Formula	System	Functional	Remark	Maximum energy increase from any state to any later state along the reaction path, counting desorption [eV]
α-cristobalite SiO2(101) with 4.9 single silanols per nm²	etch step (*O)2Si(OH)2 + H2O(g) + NH3(g) → (*O)Si(OH)3 + *OH + NH3(g) (H2O breaking the Si-O back bond, with NH3 as the proton's relay; once the site has reacted with 1 H2O), 1.63 nm² cell	r²SCAN+rVV10	this method missed its lab check on barriers; a better way to the gas may need less; a higher saddle may lie on the way; the saddle covers only a later part of the step	1.24